AgBr$_{6}$K$_{3}$Rb$_{2}$ (C2/m) by r2SCAN+rVV10 → formation energy per atom -1.68 eV/atom